Calculated properties

According to vdW-DF3-opt1, Li substituting for Nb in A15 Nb3Si (Pm-3n) (1 in 24) (remark: doubtful: it includes the strain energy of another functional's geometry) has a substitution energy of 0.82 eV.
At the GGA-PBEsol level, TiTa₂Nb₆ (C2/m, monoclinic) shows a N(E) within ~0.2 eV of EF of 1.435 states/eV per atom, a G_Hill of 42.10 GPa, a Hill-averaged Young's modulus of 117.1 GPa, a Hill-averaged Poisson ratio of 0.391, a longitudinal wave speed cL in a polycrystal of 4.788 km/s and a transverse acoustic velocity vT in polycrystalline form of 2.027 km/s.
According to GGA-PBEsol, a neutral La vacancy (site 2 of 4) in H-type La2Si2O7 (P-1) (44-atom cell, from the pure elements) has a formation enthalpy of 14.15 eV.
At the GGA-PBEsol level, Sn₄BiTe₅ (I4/m, tetragonal) shows a N(E) within ~0.4 eV of EF of 0.413 states/eV per atom.